Simulation summary

Crystal  System  Functional  Remark  ¹⁷O C_Q [MHz]
amorphous In-Ga-Zn-O (In:Ga:Zn = 1:4:1)  O atom (bonded to 1 In, 1 Ga and 2 Zn at 1.88 to 2.29 Å), pristine structure from quench run 3  LAK on r2SCAN geometries  such values missed their lab check; a learned potential made the glass  2.52
indium zinc oxide (amorphous, 2 In per 1 Zn)  O atom (bonded to 2 In and 1 Zn; 2.72 Å from the defect) at interstitial H (charge -1; as H on metal; nearest metals In at 1.8 Å, In at 2.0 Å, Zn at 2.9 Å, Zn at 3.1 Å and In at 3.4 Å)  HSE06 on r2SCAN geometries  such values missed their lab check; a learned potential made the glass; usually not the lowest form at this charge  6.45
gallium zinc oxide (amorphous, 1 Ga per 1 Zn)  O atom (bonded to 1 Ga and 2 Zn; 2.62 Å from the defect) at an O vacancy holding one H (charge -1; as H on metal; the missing O was bonded to 2 Ga and 1 Zn; nearest metals Ga at 1.2 Å, Ga at 1.7 Å, Zn at 2.7 Å, Ga at 3.5 Å and Zn at 3.6 Å)  HSE06 on r2SCAN geometries  such values missed their lab check; a learned potential made the glass; metals trap two of the electrons; the sign means little, as η is near 1  5.11
amorphous In-Ga-Zn-O (In:Ga:Zn = 3:2:1)  O atom (bonded to 1 In, 1 Ga and 2 Zn; to 1 In, 1 Ga and 1 Zn without the defect; 2.16 Å from the defect) at interstitial H (charge -1; as H on metal; nearest metals In at 1.8 Å, Ga at 2.0 Å, Zn at 2.0 Å, Ga at 2.8 Å and Ga at 3.1 Å)  HSE06 on r2SCAN geometries  such values missed their lab check; a learned potential made the glass; usually not the lowest form at this charge  1.89